Computed values

HSE06-D3(BJ) on r²SCAN+rVV10 geometries predicts that a bilayer of SnSSe (Se-Sn-S from the bottom) on SnSSe (S-Sn-Se from the bottom) midway between AbC AcB and AbC BaC stacking (sites lettered from the bottom, anions in capitals) (remark: not checked against measurements; sensitive to the layer spacing, which this method didn't relax) has an energy relative to AbC AcB stacking of 26.68 meV per unit cell.
RPBE on r²SCAN geometries predicts that substitutional P on the Nb site in amorphous NbN (averaged over the different sites) (remark: not checked against measurements; a learned potential made the glass; only 2 sites gave a value; sites were chosen for an easy hop of the host's atom) has a binding energy to a neighbouring Nb vacancy (positive if they attract) of -0.03 eV and an activation energy of the vacancy hop relative to Nb's own (barrier difference less binding) of -0.45 eV.
DFT (r2SCAN) predicts that an O atom (bonded to 1 In and 3 Zn; 2.72 Å from the defect) at an O vacancy holding one H (charge -1; as H on metal; the missing O was bonded to 2 In and 2 Zn; nearest metals Zn at 1.8 Å, Zn at 2.0 Å, In at 2.3 Å, In at 2.7 Å and Zn at 3.4 Å) in indium zinc oxide (amorphous, 1 In per 5 Zn) (remark: such values missed their lab check; a learned potential made the glass; it may ionize in a larger cell; metals trap two of the electrons, and in HSE06 such forms are almost never as stable as charge +1) has a quadrupole coupling C_Q of ¹⁷O of 2.66 MHz and a field-gradient asymmetry η of 0.28.
DD-PBE0 on HSE06 geometries gives scandium incorporated on the hafnium sublattice in ferroelectric orthorhombic hafnium oxide (charge 0, spin 1/2, about C1 symmetry, nucleus: O with 1 Sc at 2.16 Å and 2 Hf at 2.24 to 2.25 Å, with the most spin) (remark: a lower, rearranged state exists; the electron may be partly the host's own) an isotropic ¹⁷O hyperfine coupling a of -43.8 MHz, an axial ¹⁷O hyperfine coupling b (A∥ = a + 2b) of -120 MHz, a quadrupole coupling eQVzz/h of ¹⁷O of -13.6 MHz and a net spin on the atom (in its Voronoi cell) of 0.799 electrons.
DD-PBE0 on HSE06 geometries gives iron incorporated on the silicon sublattice in zinc-blende silicon carbide (3C structure, net charge 0, electron spin 2, approximate point group C3v) (remark: may be spin-contaminated) a net spin on all the C atoms of 0.33 electrons, a net spin on all the Fe atoms of 3.42 electrons and a net spin on all the Si atoms of 0.24 electrons.
hybrid DFT (HSE06) predicts that antimony incorporated on the phosphorus sublattice in Al3InP4 (P-43m, no. 215) (ordered alloy) has a distance from the Sb atom to its nearest neighbour, Al (charge +1) of 2.61 Å, a displacement of the Sb atom from the lattice site (charge +1) of 0.10 Å, a distance from the Sb atom to its nearest neighbour, Al (charge 0) of 2.58 Å and a displacement of the Sb atom from the lattice site (charge 0) of 0.01 Å.
LDA on r²SCAN+rVV10 geometries predicts that a shorted capacitor of wurtzite Al0.67Sc0.33N (0001) on Mo(110) and under Ru(0001) (8 cation planes thick, ordered alloy with zigzag chains of the rarer cation, bcc Mo and hcp Ru strained to fit the film, abrupt single-domain model, polarized away from the top interface) (remark: not checked against measurements) has an out-of-plane electric field in the film (negative if it opposes the polarization) of -1.1 MV/cm.
r²SCAN+rVV10 gives a tetragonal P4mm KNbO3(001) ferroelectric capacitor with V(001) electrodes under short-circuit boundary conditions (16 cation planes thick, ending in NbO2 below and KO above, bcc V strained to fit the film, abrupt single-domain model, polarized away from the top interface, reached by spontaneous reversal from the opposite polarity, planes counted from the interface that the polarization points away from) (remark: not checked against measurements; the electrode is strained by up to 5.8%) an out-of-plane polar cation-anion offset in cation plane 1 of 0.46 Å, an out-of-plane polar cation-anion offset in cation plane 2 of 0.19 Å, an out-of-plane polar cation-anion offset in cation plane 3 of 0.16 Å, an out-of-plane polar cation-anion offset in cation plane 4 of 0.19 Å, an out-of-plane polar cation-anion offset in cation plane 5 of 0.13 Å and an out-of-plane polar cation-anion offset in cation plane 6 of 0.18 Å.
LAK on r²SCAN geometries gives a Ga atom (bonded to 4 O at 1.80 to 1.96 Å) in amorphous In-Ga-Zn oxide (In:Ga:Zn = 1:1:2) (defect-free, quenched sample 7) (remark: such values missed their lab check; a learned potential made the glass) a quadrupole coupling C_Q of ⁷¹Ga of 22.1 MHz.
r²SCAN+rVV10 predicts that one Mg atom on free-standing monolayer 1H-WSe2 with two neighbouring empty Se columns (remark: this method missed its lab check) has a binding energy (at its deepest site, against the free atom, positive if bound) of 2.24 eV, an energy relative to the free atom (at the transition state for passing through) of -0.42 eV, an energy relative to bulk Mg (at its deepest site) of -0.42 eV, an energy relative to bulk Mg (at the transition state for passing through) of 1.39 eV, an energy relative to an adatom on the pristine sheet (at its deepest site) of -1.97 eV and an energy relative to an adatom on the pristine sheet (at the transition state for passing through) of -0.16 eV.
ωB97X-D3(BJ) gives the protonolysis reaction TiF4 + CH3C(O)OH → Ti(CH3C(O)O)F3 + HF in the gas phase a reaction entropy at 298 K and 1 bar of -13.8 J/(mol K) and a zero-point contribution to the reaction enthalpy of -8.0 kJ/mol.
DFT (r2SCAN) gives gadolinium incorporated on the lead sublattice in PZT 50/50 (R3m, no. 160) (Wyckoff 3a site, 9-fold coordinated by O, mean neighbour distance 2.77 Å) a distance from the Gd atom to its nearest neighbour, O (charge +1) of 2.39 Å and a displacement of the Gd atom from the lattice site (charge +1) of 0.06 Å.
r²SCAN+rVV10 on rev-vdW-DF2 geometries gives an ordered monolayer of the carboxylic acid C13H23F3O2 (R-COOH → RCOO* + ½ H2, R = 12,12,12-trifluorododecyl) on bare Al(111) (remark: not checked against measurements; a thicker slab binds a little more weakly; a small difference, which magnifies errors) a reaction energy per added molecule (on going from 3.63 to 4.15 per nm², negative if favourable) of -2.9 eV and a reaction energy per added molecule (on going from 4.15 to 4.84 per nm², negative if favourable) of -2.8 eV.
DFT (r2SCAN) gives an O atom (bonded to 2 Ga and 1 Zn; 3.66 Å from the defect) at an O vacancy (charge 0; the missing O was bonded to 1 Ga and 3 Zn; nearest metals Ga at 1.4 Å, Zn at 1.7 Å, Zn at 1.8 Å, Zn at 2.5 Å and Zn at 3.5 Å) in amorphous 1:3:6 indium-gallium-zinc oxide (remark: such values missed their lab check; a learned potential made the glass) a quadrupole coupling C_Q of ¹⁷O of 5.89 MHz and a field-gradient asymmetry η of 0.26.
LAK on r²SCAN+rVV10 geometries gives 2H-MoTe2 (P63/mmc) with V on 3.12% of the Mo sites (4.1×10²⁰ cm⁻³) (bulk layered crystal, periodic array of neutral dopants, at the undoped r2SCAN+rVV10 lattice, no spin-orbit coupling) (remark: not checked against measurements) a Fermi level below the valence band edge (undoped host with as many holes in rigid bands) of 0.104 eV and a density of states at the Fermi level (undoped host with as many holes in rigid bands) of 7.1e+21 per eV per cm³.
r²SCAN+rVV10 gives the reaction Si-H + HBr → Si-Br + H2 of one molecule with one Si-H bond in hydrogenated amorphous silicon carbonitride (a-SiCN:H, 21 at.% H, Si46N32C26H28 cell) (at one 1.49 Å bond picked for a low transition state, with the attacked Si bonded to H at 1.49, N at 1.81, C at 1.94 and C at 2.13 Å, and the leaving H to 1 Si) (remark: the glass is a bond-switching model; this glass's gap and easiest reactions may be those of defects) a computed gap of the cell at Γ (before the molecule comes) of 1.77 eV, a computed gap of the cell at Γ (with the molecule beside it, before it reacts) of 1.80 eV and a computed gap of the cell at Γ (in the product) of 1.60 eV.
harmonic transition-state theory on RPBE//rev-vdW-DF2 predicts that AlH(CH3)2(ad) → Al(CH3)2(ad) + H(ad) on Al/Sc-terminated Al3Sc(111) precovered with CH3 at 8.6 × 10¹⁴ cm⁻² (in-plane cell area 1.16 nm²) has a log10 of the forward rate constant in s⁻¹ (200 °C) of -3.3, a log10 of the forward rate constant in s⁻¹ (300 °C) of -0.7, a log10 of the forward rate constant in s⁻¹ (400 °C) of 1.2, a log10 of the backward rate constant in s⁻¹ (300 °C, per site at unit coverages) of 3.7 and a log10 of the reaction probability per collision from the gas (300 °C, if the layer doesn't block it) of -18.3.
DFT (r2SCAN) predicts that an H atom (of a hydroxyl; nearest O at 0.996 and 1.71 Å; its O has Ga at 1.85 Å (which has 4 O), Ga at 1.90 Å (4 O)) at interstitial H (charge -1; as a hydroxyl; nearest metals Ga at 2.4 Å, Ga at 2.4 Å, Ga at 2.6 Å, Ga at 2.9 Å and Ga at 3.0 Å) in gallium zinc oxide (amorphous, 2 Ga per 1 Zn) (remark: such values missed their lab check, which had only other elements; a learned potential made the glass; metals trap two of the electrons; includes a lasting rearrangement of the glass) has a quadrupole coupling C_Q of ²H of 0.200 MHz and a field-gradient asymmetry η of 0.11.
PBEsol on HSE06 geometries predicts that carbon incorporated on the oxygen sublattice paired with yttrium incorporated on the zirconium sublattice in monoclinic zirconia (P21/c, no. 14) (charge +2, spin 1/2, on the O site with 3 Zr at a mean 2.09 Å, about C1 symmetry, nucleus: Y with 6 O at 2.15 to 2.30 Å and 1 C at 2.67 Å, part of the defect, 2.67 Å from the atom with the most spin) has a net spin on the atom (in its Voronoi cell) of 0.001 electrons.
DFT (r2SCAN) predicts that Al-substituting Mn at the [001] symmetric tilt Σ5 (210) grain boundary in CsCl-type RuAl (Al substitutional site, 3.5 Å off the boundary plane, 1 solute/1.19 nm²) (remark: not checked against measurements) has a segregation energy from a substitutional site in bulk RuAl (negative if bound) of 0.06 eV.
HISS gives F on Te's site in zinc-blende CdTe (F-43m) (net spin 1 μB at charge 0 and 0 μB at charge -1) (remark: one charge is never the lowest (negative U); it has rearranged away from the named sites; one vibration describes it poorly; such values missed their lab check) a Huang Rhys factor (charge 0, from the geometry of charge -1) of 120, an effective phonon energy (charge 0, along the 0/-1 configuration coordinate) of 5 meV, a Huang Rhys factor (charge -1, from the geometry of charge 0) of 60, an effective phonon energy (charge -1, along the 0/-1 configuration coordinate) of 16 meV and an emission width at 0 K (hole capture at charge -1) of 0.16 eV.
DFT (r2SCAN) gives an H atom (neighbours Zn at 1.80 Å (which has 3 O), In at 1.92 Å (4 O), Zn at 2.15 Å (4 O); nearest O at 2.60 and 2.73 Å) at an O vacancy holding one H (charge -1; as H on metal; the missing O was bonded to 2 In and 2 Zn; nearest metals Zn at 1.8 Å, In at 1.8 Å, Zn at 2.3 Å, In at 2.3 Å and Zn at 3.3 Å) in indium zinc oxide (amorphous, 2 In per 1 Zn) (remark: such values missed their lab check, which had only other elements; a learned potential made the glass; the structure isn't a minimum in HSE06; it may ionize in a larger cell; metals trap two of the electrons, and in HSE06 such forms are almost never as stable as charge +1) a quadrupole coupling C_Q of ²H of 0.049 MHz and a field-gradient asymmetry η of 0.44.
DFT (r2SCAN) gives an O atom (bonded to 1 In, 1 Ga and 2 Zn; 3.95 Å from the defect) at an O vacancy with one H 2.5 Å away (charge -1; as H on metal; the missing O was bonded to 2 Ga and 1 Zn; the metals nearest to the vacant site are Ga at 1.4 Å, Zn at 1.6 Å, Ga at 2.9 Å, Ga at 3.4 Å and Zn at 3.4 Å) in amorphous In-Ga-Zn oxide (In:Ga:Zn = 2:3:1) (remark: not checked against measurements; a learned potential made the glass; metals trap two of the electrons, and in HSE06 such forms are almost never as stable as charge +1; without the cell's charged background, about 0.2 eV higher per unit of positive charge; with the core hole its sign may differ) an initial-state O 1s binding-energy shift (relative to its element's mean in the defect-free film) of 0.58 eV and an initial-state O 1s binding-energy shift (relative to the same atom without the defect) of -0.02 eV.
PBEsol ΔSCF on r²SCAN+rVV10 geometries gives a C atom (in C4H12NSi; bonded to 3 H and Si, and to Ta of the surface) of reacted SiMe2(NMe2)2 (split into C4H12NSi (on Ta) and C2H6N (on Ta)) on bare θ-TaN(0001), ending in Ta (coverage 1.12 per nm²) (remark: not checked against measurements; the surface is metastable, as it has a lower form; other products may be lower) a core-level C 1s binding-energy shift (relative to C bonded to 3 H and Si in gaseous SiMe2(NMe2)2, after adding the adsorbate-free surface's work function) of -0.59 eV.